{"formula": "CuInSTe", "sg": "R3m", "xc": "r2SCAN meta-GGA", "ΔH_f [eV/atom]": -0.41}
{"formula": "Nb2HfO6", "sg": "C2/c", "xc": "DFT (PBEsol)", "ΔH_f [eV/atom]": -2.89}